Simulation summary

At the r2SCAN ΔSCF level, a Ga atom (neighbours O at 1.81, 1.83 and 1.84 Å; H at 1.62 Å; nearest metal Zn at 3.03 Å; 1.62 Å from the defect) at an O vacancy holding one H (charge +1; as H on metal; the missing O was bonded to 1 In, 1 Ga and 2 Zn; nearest metals Ga at 1.9 Å, Zn at 2.0 Å, In at 2.1 Å, Zn at 2.6 Å and Ga at 3.5 Å) in amorphous InGaZnO4 (cooled at 270 K/ps) (remark: not checked against measurements; a learned potential made the glass; without the cell's charged background, about 0.2 eV higher per unit of positive charge) shows a Ga 2p BE shift vs. mean Ga BE of the defect-free film of -0.43 eV.